{"compound": "otherwise H-covered Si(001)-2×1", "system": "reaction SiH2CH3* + H* → SiH2* + CH4(g) (elimination from an adsorbed fragment; the group's CH3 leaves with the other site's H) at the two atoms of one dimer (Ge-SiH2CH3 and Ge-H), 2.36 nm² cell", "method": "r2SCAN+rVV10", "ΔZPE‡ [eV]": -0.07}
{"compound": "Fe + Ba system (two neutral atoms in free space)", "system": "head-on approach along the lowest potential curve found, at the stated c.m. energy", "method": "scalar-relativistic MP2", "remark": "not checked against measurements; less sure, as one determinant describes the pair poorly", "internuclear separation at closest approach for E = 1 eV [Å]": 2.108}
{"compound": "cluster of 5 Pt atoms on the bare monoclinic HfO2(-111) surface", "system": "adsorption only, no surface reaction", "method": "PBEsol", "remark": "the same calculation in r2SCAN+rVV10 missed its lab check; the flat form isn't level", "energy of the heaped or upright form less the flat-lying form [eV]": -0.75}
{"compound": "one Al atom on suspended single-layer 1H-TaS2 with one O substituting for S on the upper side", "method": "r2SCAN+rVV10 on rev-vdW-DF2 geometries", "remark": "this method missed its lab check; noisy, as this method makes the sheet falsely magnetic", "E_sheet + E_free atom − E_sheet+atom at the most stable site [eV]": 3.64, "energy at the top of the pass-through barrier, relative to the atom far from the sheet [eV]": -0.78, "ΔE at the most stable site, relative to an adatom on the defect-free sheet [eV]": -0.25, "energy difference between the penetration transition state and an adatom on the pristine sheet, positive if the transition state is higher [eV]": 2.62}
{"compound": "OH-terminated anatase TiO2(001) (4.7 terminal OH nm⁻²)", "system": "N atom (in C6H6N; bonded to H and C, and to Ti of the surface) of the adsorbed product of the step OH* + aniline → NHPh* + H2O, adsorbed at an areal density of 0.78/nm²", "method": "r2SCAN ΔSCF on r2SCAN+rVV10 geometries", "remark": "the real surface's full reconstruction is left out; the product may have lower forms", "N 1s core ionization energy (relative to the vacuum level of the surface with no adsorbate, calibrated using one experimental peak) [eV]": 402.97}
{"compound": "gas-phase EI fragmentation CH2CN + e⁻ → [CH2C]⁺ + N + 2e⁻", "system": "parent molecule: cyanomethyl radical", "method": "B2GP-PLYP-D3(BJ)//ωB97X-D3(BJ)", "remark": "not checked against measurements", "0 K thermochemical threshold energy [eV]": 17.72}
{"compound": "Mo(110) with half a monolayer of O adsorbed at three-fold hollows in a (2×1) pattern", "system": "surface Mo atom (bonded to H, O and 10 Mo; 1.2 Å below the adsorbate-free surface's top heavy atom) beside reacted BuSH (split into C4H9S (on Mo) and H (on Mo)), adsorbed at an areal density of 0.89/nm²", "method": "RPBE ΔSCF on r2SCAN+rVV10 geometries", "remark": "its lab check passed, but had no case like this; other products may be lower", "EB(Mo 3d5/2) (EF = 0, calibrated to one experimental line) [eV]": 228.03, "Mo 3d5/2 chemical shift referenced to the substrate's own Mo 3d5/2 line [eV]": 0.13}
{"compound": "a-InGaZnO (In:Ga:Zn = 10:1:1)", "system": "In atom (bonded to 5 O; 3.83 Å from the defect) at an O vacancy holding two H (charge 0; as two H on metals; the missing O was bonded to 3 In; nearest metals In at 1.7 Å, In at 2.3 Å, In at 2.3 Å, In at 3.1 Å and In at 3.6 Å)", "method": "HSE06 on r2SCAN geometries", "remark": "such values missed their lab check, which had only other elements; a learned potential made the glass", "¹¹⁵In nuclear quadrupole coupling constant (C_Q) [MHz]": -298}
{"compound": "a-HfO2/a-Al2O3 stack", "system": "O atom (bonded to 4 Hf at 2.11 to 2.59 Å; 4.5 Å from the defect's centre; 3.4 Å into the amorphous HfO2 from the interface) at an O vacancy (charge +1; spin moment 1 μB; 4.1 Å into the amorphous HfO2 from the interface) in a stack", "method": "HSE06 ΔSCF", "remark": "atoms' shifts narrowly missed their lab check; one small model of the interface; the mean of any spin-split line; includes a wider rearrangement of the stack", "EB(O 1s, with defect) − EB(O 1s, same atom without defect) [eV]": 0.23}
{"compound": "a-InGaZnO (In:Ga:Zn = 1:1:2)", "system": "O atom (bonded to 2 In, 1 Ga and 1 Zn; to 2 In and 1 Ga without the defect; 2.84 Å from the defect) at an O vacancy holding two H (charge 0; as two H on metals; the missing O was bonded to 2 In and 2 Zn; nearest metals Zn at 1.8 Å, In at 2.2 Å, In at 2.4 Å, Zn at 3.0 Å and Ga at 3.4 Å)", "method": "HSE06 on r2SCAN geometries", "remark": "such values missed their lab check; a learned potential made the glass", "oxygen-17 quadrupolar coupling C_Q [MHz]": -1.92}
{"compound": "CH2C on Si-terminated MnP-type RhSi(011), axes b < a < c", "method": "optB88-vdW//rev-vdW-DF2", "remark": "the same calculation in rev-vdW-DF2 missed its lab check", "E_f (vs. CH4(g), H2(g)) [eV]": 2.83}
{"compound": "gas-phase ion-pair formation e⁻ + InMe2(NMe2) → InMe2⁺ + NMe2⁻ + e⁻", "method": "ωB97M-V//ωB97X-D3(BJ)", "remark": "not checked against measurements", "0 K thermochemical threshold energy [eV]": 8.04}
{"compound": "HCl on fluorinated wurtzite ZnO(10-10), surface F density 11.9 × 10¹⁴ cm⁻²", "system": "coverage 0.75 per nm², reacted: split into Cl (on Zn) and H (on O), 1 Cl-H bond opened", "method": "rev-vdW-DF2//r2SCAN+rVV10", "remark": "not checked against measurements; the surface is metastable, as it has a lower form; other products may be lower", "ΔE_ads, reactive, from the gas phase (exothermic < 0) [eV]": -1.32}
{"compound": "Al(CH3)I2 adsorbed on Al-terminated θ-CuAl2(001)", "method": "rev-vdW-DF2", "shortest adsorbate-surface Al-Al bond length [Å]": 2.57, "shortest I-Al distance (adsorbate I, surface Al) [Å]": 2.80, "adsorbate Al–C bond length [Å]": 1.97, "adsorbate C–H bond length [Å]": 1.10, "adsorbate Al–I bond length [Å]": 2.75}
{"compound": "the gas-phase reaction AlF3(CO) → AlF3 + CO", "method": "a collision-limit estimate on ωB97M-V//PBE0-D3(BJ)", "remark": "not checked against measurements", "log10 of an upper bound on the high-pressure rate constant in s⁻¹ at 200 °C": 10.6, "log10 of an upper bound on the high-pressure rate constant in s⁻¹ at 300 °C": 11.7, "log10 of an upper bound on the high-pressure rate constant in s⁻¹ at 400 °C": 12.4}
{"compound": "gaseous RhCl(CO)", "system": "name: carbonylchlororhodium", "method": "ωB97M-V//ωB97X-D3(BJ)", "remark": "a ground state's spin is unsure", "energy of the relaxed cation relative to the cation at the neutral geometry [eV]": -0.65, "E(anion, optimized) − E(anion, neutral geometry) [eV]": -0.16}
{"compound": "aqueous conversion of [Sr(C6H4O2)(H2O)6] (distorted dodecahedral, singlet, ligand bound by 2 phenolic O) to [Sr(C6H4O2)(H2O)7] (capped square antiprismatic, singlet, ligand bound by 2 phenolic O)", "system": "balanced by liquid water; ligand, in any protonation state: catecholate", "method": "LC-ωPBE-D3(BJ)/SMD//B3LYP-D4 with no outer waters", "remark": "not checked against measurements", "standard free energy change ΔG° at 25 °C [kJ/mol]": 7.1}
{"compound": "aqueous cleavage of the Si-O bond of Si-OH at a corner of the cage Si4O6, whose other corners bear H (a cluster model of SiO2) by HF with H3O⁺", "system": "3 additional explicit water molecules, 1 M preassociated etchant, associative pathway", "method": "PBE0-D3(BJ)/SMD//B3LYP-D4", "remark": "this method missed its lab check; in ωB97M-V/SMD it lies below a neighboring minimum, so is no barrier from that side", "relative free energy of the second transition structure (H transfer) at 25 °C, with the sum of the isolated reactants set to zero [kJ/mol]": 36.6}
{"compound": "PH3_ads → PH2_ads + H_ads on silicon-terminated tetragonal MoSi2(112)", "method": "optB88-vdW//rev-vdW-DF2", "remark": "the same calculation in rev-vdW-DF2 missed its lab check; the saddle has no imaginary mode on a rigid slab", "activation energy from the adsorbed reactant [eV]": 0.21, "transition-state energy relative to the gas-phase reactant [eV]": -0.38}
{"compound": "a-SiO2 (normal density, bond-switching model)", "system": "reaction Si-O + H2O → Si-OH + H-O of one molecule with one Si-O bond, for one representative 1.61 Å Si–O bond, attacked Si coordinated by 4 O, leaving O by 2 Si, Si–O–Si angle 166°", "method": "PBE0-D3(BJ) on r2SCAN+rVV10 geometries", "remark": "not checked against measurements; the glass is a bond-switching model", "energy of the pre-reaction complex relative to the gas-phase molecule and the bare glass [eV]": -0.34}
{"compound": "clean Rh(111)", "system": "N atom (bonded to 2 C and Zr, and to Rh of the surface; one of 3 alike) of intact adsorbed ZrCp(NMe2)3, adsorbed at an areal density of 1.01/nm²", "method": "r2SCAN+rVV10", "nitrogen–carbon bond length [Å]": 1.46, "nitrogen–zirconium bond length [Å]": 2.20, "nitrogen–rhodium bond distance to the surface [Å]": 2.14, "vertical distance above the highest heavy atom of the adsorbate-free surface [Å]": 2.3}
{"compound": "layered hexagonal Al0.67Sc0.33N doped with 8.33 cat% La, held flat", "system": "in-plane cell vectors of the wurtzite phase's (0001) plane scaled by 0% biaxial strain, one special quasi-random Al28Sc16La4N48 cell", "method": "r2SCAN+rVV10", "remark": "not checked against measurements", "a [Å]": 3.329, "c-axis lattice parameter [Å]": 4.693}
{"compound": "wurtzite Al0.67Sc0.33N with 6.25% Be on the cation sublattice compensated by V_N on 2.08% of N sites", "system": "fully relaxed, single Al29Sc16Be3N47 SQS", "method": "r2SCAN+rVV10", "remark": "the same calculation in HSE06 missed its lab check", "theoretical energy band gap (counting any defect levels) [eV]": 2.46}
{"compound": "clean Cu(111)", "system": "reaction HfCp2Me2 → HfC11H13* + CH3* (HfCp2Me2 = bis(cyclopentadienyl)dimethylhafnium), cell footprint 0.88 nm²", "method": "RPBE//r2SCAN+rVV10", "remark": "not checked against measurements", "ΔEr for forming the adsorbed products from the non-interacting reactants [eV]": 1.48}
{"compound": "Hf2Si2O5N2 (amorphous)", "system": "reaction Hf-O + H2O → Hf-OH + H-O of one molecule with one Hf-O bond, for cleavage of one typical 2.11 Å bond between the attacked Hf center with 4 O and 2 N ligands and a leaving O shared by 1 Si and 2 Hf at 97 and 100 degrees to that bond", "method": "rev-vdW-DF2 on r2SCAN+rVV10 geometries", "remark": "barely checked against measurements; a learned potential made the glass; other bonds change too; probably about 0.2 eV too low, to judge by coupled cluster on molecules; the search is unsure in glasses with a metal; the attacked bond doesn't fully break; a higher saddle may lie on the way", "ΔE‡ (relative to the separated gas molecule and glass) [eV]": 1.31}
{"compound": "orthorhombic Hf0.5Zr0.5O2 between TiN(111) electrodes", "system": "Zr atom (bonded to 5 O at 2.10 to 2.29 Å; 2.5 Å into the orthorhombic Hf0.5Zr0.5O2 from the electrode's outer plane that the polarization points towards) in a stack", "method": "LAK ΔSCF on r2SCAN geometries", "remark": "atoms' shifts narrowly missed their lab check; one small model of the interface; the stack's own moments are left out; a final state screened by an electron from the metal, up to 1 eV under the poorly screened one; the oxide's binding energies are probably too high", "EB^F(Zr 3d, solid) − EB^V(Zr 3d, ZrF4 gas) [eV]": -10.77}
{"compound": "the reaction CH3C(O)N* → CH3CO* + N* on Ni(111)", "method": "rev-vdW-DF2", "remark": "this method missed its lab check", "activation energy from the adsorbed reactant [eV]": 0.99}
{"compound": "F + Ne system (two neutral atoms in free space)", "system": "lowest potential curve found, separated-atom asymptote set to zero", "method": "scalar-relativistic PBE0", "remark": "not checked against measurements", "interaction energy ΔE_int at 1.3 Å [eV]": 5.814, "interaction energy ΔE_int at 1.4 Å [eV]": 3.573, "interaction energy ΔE_int at 1.5 Å [eV]": 2.193, "interaction energy ΔE_int at 1.6 Å [eV]": 1.344, "interaction energy ΔE_int at 1.8 Å [eV]": 0.501, "interaction energy ΔE_int at 2 Å [eV]": 0.181}
{"compound": "a regular O atom near the interface of amorphous Al2O3 on amorphous InGaZnO4", "system": "0.4 Å into the amorphous Al2O3 from interface 2, total charge +1, reaction: O-H → H on another O, sought towards the channel's middle", "method": "HSE06 + transition-state theory with a kT/h prefactor", "remark": "one path at one site in one model; not checked against measurements", "log10(k_reverse [s⁻¹]) at 125 °C, incl. ZPE": 3.2, "log10(k_reverse [s⁻¹]) at 400 °C, incl. ZPE": 7.4}
{"compound": "(001)-oriented Rh2Si surface", "space_group": "Pnma, no. 62", "system": "outer planes as cut: Rh/Si/Rh/Rh at depths of 0.0/0.7/0.9/2.0 Å, axes: 5.5 × 3.9 × 7.4 Å", "method": "RPBE//rev-vdW-DF2", "remark": "not checked against measurements", "E_vac − EF [eV]": 4.48}
{"compound": "one Co atom on free-standing monolayer 1H-MoSe2 with one Se vacancy in the upper face", "system": "at the transition state for passing through", "method": "r2SCAN+rVV10", "sheet deformation energy [eV]": 4.31}
{"compound": "YZnAl", "space_group": "P6_3/mmc, no. 194", "system": "structure optimized with r2SCAN", "method": "r2SCAN", "average Fermi velocity [×10⁵ m/s]": 5.67}